Computed values

AgCuIn2 (I4/mmm) | DFT-r2SCAN | ρ_calc: 8.860 g/cm^3 | nearest-neighbor distance averaged over all atoms: 2.951 Å | unit cell dimension a: 4.328 Å | c: 8.025 Å | mean distance d_avg of the 12 nearest atoms from the In site: 2.987 Å
Ag1 Al4 La2 Pt5 (Cmmm) | DFT-PBEsol | mean atomic volume: 18 Å³/atom
Cr3 Hf2 Mn1 (R-3m), uniaxial strain ∥ [11-20]: +3.6%, transverse dimensions constant | PET-OMat-S (machine-learned potential) (remark: without LO-TO splitting) | ω_max(Γ): 317 cm-1
Ag1 Ge1 In2 Sr1 (I4mm) | DFT-HSE06 (remark: without LO-TO splitting) | ω_max(Γ): 201 cm-1